DFT results

We ran optB86b-vdW on a WS2 6-layer with stacking sequence AbA/BcB/AbA/CaC/BcB/CaC (stacking sequence read from the bottom up, capital letters denote anions) (remark: not checked against measurements) and found that its energy of the valence band top measured from the vacuum level above is -5.258 eV and its conduction band edge E_c relative to the vacuum level on the upper side is -4.217 eV. We ran r2SCAN+rVV10 on a bilayer of MoSiGeN4 (N-Si-N-Mo-N-Ge-N from the bottom) on MoSi2N4 in AbBcBbA BcCaCcB stacking (sites lettered from the bottom, anions in capitals, strained to a common lattice) (remark: not checked against measurements) and found that its VBM at Γ relative to the vacuum level above is -5.809 eV, its layer-resolved VBM weight (layer 1, numbered bottom to top) is 91 %, its layer-resolved VBM weight (layer 2, numbered bottom to top) is 9 %, its K-point conduction-band minimum (CBM) measured from the upper-surface vacuum level is -4.261 eV, its wavefunction weight on layer 1 from the bottom at the conduction band edge E_c is 0.00 % and its wavefunction weight on layer 2 from the bottom at the conduction band edge E_c is 100 %. When AbA BcB-stacked Janus bilayer MoSSe (S-Mo-Se/Se-Mo-S) (biaxial strain ε = -2%, site order: bottom to top, uppercase = anion) is calculated with optB86b-vdW (remark: not checked against measurements), the energy of the valence band top measured from the vacuum level above is -6.118 eV and the conduction band edge E_c relative to the vacuum level on the upper side is -4.767 eV. We ran r2SCAN+rVV10 on an antiparallel bilayer of CdI2-type ZnBr2 on GaSe in AbbA CbA stacking (sites lettered from the bottom, anions in capitals, strained to a common lattice) (remark: not checked against measurements) and found that its valence band maximum with respect to the top-side vacuum level, at 0.21 of the Γ→K distance is -5.950 eV, its layer-resolved VBM weight (layer 1, numbered bottom to top) is 96 %, its layer-resolved VBM weight (layer 2, numbered bottom to top) is 4 %, its E_C(M) − E_vac,top is -3.510 eV, its wavefunction weight on layer 1 from the bottom at the conduction band edge E_c is 48 % and its wavefunction weight on layer 2 from the bottom at the conduction band edge E_c is 52 %. We ran optB86b-vdW on single-layer HfSe2 capped with an oppositely oriented CdCl2 monolayer in the AbC BaC arrangement (stacking sequence read from the bottom up, capital letters denote anions, lattice-matched by strain) (remark: not checked against measurements) and found that its energy of the valence band top measured from the vacuum level above is -5.661 eV and its conduction band edge E_c relative to the vacuum level on the upper side is -5.079 eV. We ran rev-vdW-DF2 with spin-orbit coupling on SnSSe(Se-Sn-S)/GaSe in AbbA BaC stacking, SnSSe on top and its atoms listed from the bottom (stacking sequence read from the bottom up, capital letters denote anions, lattice-matched by strain) (remark: not checked against measurements) and found that its valence band maximum with respect to the top-side vacuum level, at 0.21 of the Γ→K distance is -6.281 eV, its layer-resolved VBM weight (layer 1, numbered bottom to top) is 82 %, its layer-resolved VBM weight (layer 2, numbered bottom to top) is 18 %, its E_C(M) − E_vac,top is -5.703 eV, its wavefunction weight on layer 1 from the bottom at the conduction band edge E_c is 4 % and its wavefunction weight on layer 2 from the bottom at the conduction band edge E_c is 96 %. We ran GGA-PBEsol on monolayer α-In2Se3-type In2SeTe2 whose planes run Te, In, Se, In, Te from the bottom (relaxed from polar initial positions, fourfold metal on the lower side, sixfold on the upper) (remark: not checked against measurements) and found that its energy of the valence band top measured from the vacuum level above is -5.604 eV and its conduction band edge E_c relative to the vacuum level on the upper side is -4.713 eV. When an antiparallel bilayer of CdI2-type PbBr2 in AbC AcB stacking (sites lettered from the bottom, anions in capitals) is calculated with optB86b-vdW (remark: not checked against measurements), the energy of the valence band top measured from the vacuum level above is -7.075 eV and the conduction band edge E_c relative to the vacuum level on the upper side is -4.361 eV. We ran optB86b-vdW on a bilayer of H-MoSTe (Te-Mo-S from the bottom) on H-MoSTe (S-Mo-Te from the bottom) in AbA BcB stacking (stacking sequence read from the bottom up, capital letters denote anions) (remark: not checked against measurements) and found that its energy of the valence band top measured from the vacuum level above is -6.074 eV and its conduction band edge E_c relative to the vacuum level on the upper side is -5.137 eV. When polar α-In2Se3-type monolayer Ga2Te3 covered with a monolayer of PtS2 ((2×2)/(√3×√3)R30° supercell, polar layer strained to match, polarization pointing away from PtS2 on its octahedral side) is calculated with rev-vdW-DF2 with spin-orbit coupling (remark: not checked against measurements; rough, as the gap is nearly or fully closed), the VBM vs. top-side vacuum level at Γ (supercell, folded BZ) is -5.357 eV, the layer-resolved VBM weight (layer 1, numbered bottom to top) is 100 %, the layer-resolved VBM weight (layer 2, numbered bottom to top) is 0.00 %, the conduction band minimum relative to the vacuum above (at 0.13 of the way from M to K in the supercell's folded zone) is -5.346 eV, the wavefunction weight on layer 1 from the bottom at the conduction band edge E_c is 91 % and the wavefunction weight on layer 2 from the bottom at the conduction band edge E_c is 9 %. We ran LDA on bilayer CdI2 with parallel AbC AbC stacking (stacking sequence read from the bottom up, capital letters denote anions) (remark: not checked against measurements) and found that its energy of the valence band top measured from the vacuum level above is -6.284 eV and its conduction band edge E_c relative to the vacuum level on the upper side is -4.074 eV. We ran HSE06 on r2SCAN+rVV10 geometries on a bilayer of WSiGeN4 (N-Si-N-W-N-Ge-N from the bottom) on MoSi2N4 in AbBcBbA BaAcAaB stacking (sites lettered from the bottom, anions in capitals, strained to a common lattice) (remark: not checked against measurements) and found that its VBM at Γ relative to the vacuum level above is -5.993 eV, its layer-resolved VBM weight (layer 1, numbered bottom to top) is 2 %, its layer-resolved VBM weight (layer 2, numbered bottom to top) is 98 %, its K-point conduction-band minimum (CBM) measured from the upper-surface vacuum level is -4.184 eV, its wavefunction weight on layer 1 from the bottom at the conduction band edge E_c is 100 % and its wavefunction weight on layer 2 from the bottom at the conduction band edge E_c is 0.00 %. When AbC AcB-stacked antiparallel bilayer CdBr2 (stacking sequence read from the bottom up, capital letters denote anions) is calculated with optB86b-vdW (remark: not checked against measurements), the energy of the valence band top measured from the vacuum level above is -7.265 eV and the conduction band edge E_c relative to the vacuum level on the upper side is -4.301 eV. When a bilayer of GaSe-type Ga2SSe (S-Ga-Ga-Se from the bottom) on ZrS2 in AbC AccA stacking (stacking sequence read from the bottom up, capital letters denote anions, lattice-matched by strain) is calculated with optB86b-vdW (remark: not checked against measurements), the energy of the valence band top measured from the vacuum level above is -5.958 eV and the conduction band edge E_c relative to the vacuum level on the upper side is -5.161 eV. When a parallel bilayer of H-WTe2 on GaS in AbbA CaC stacking (sites lettered from the bottom, anions in capitals, strained to a common lattice) is calculated with HSE06 on r2SCAN+rVV10 geometries (remark: not checked against measurements), the K-point valence band edge referenced to the upper vacuum level is -5.025 eV, the layer-resolved VBM weight (layer 1, numbered bottom to top) is 0.00 %, the layer-resolved VBM weight (layer 2, numbered bottom to top) is 100 %, the K-point conduction-band minimum (CBM) measured from the upper-surface vacuum level is -3.612 eV, the wavefunction weight on layer 1 from the bottom at the conduction band edge E_c is 0.00 % and the wavefunction weight on layer 2 from the bottom at the conduction band edge E_c is 100 %. When Janus monolayer TaOClI of NbOI2 type with Cl on top and I on the bottom (geometry optimization started from a polar phase) is calculated with r²SCAN (remark: not checked against measurements; it has no polar well), the energy of the valence band top measured from the vacuum level above is -6.071 eV and the conduction band edge E_c relative to the vacuum level on the upper side is -4.929 eV.